DFT results

Formula & Space group & Theory & Result \\
\hline
rhombohedral La2 Mg1 O6 Pt1 & R$\bar{3}$ & r²SCAN & bulk over shear modulus 2.25; longitudinal sound speed 5.72 km/s; transverse sound speed 3.02 km/s; mean sound speed 3.38 km/s; Debye temperature 435 K; minimum lattice thermal conductivity 1.2 W/(m K) \\
orthorhombic F3 K1 O1 V1 & Pnma & r2SCAN+U & electron density of states mass 25 m_e; effective density of conduction states at 300 K 3.1e+21 per cm³; distance to the next conduction band of its spin 0.00 eV; hole density of states mass 34 m_e; effective density of valence states at 300 K 5e+21 per cm³; distance to the next valence band of its spin 0.00 eV \\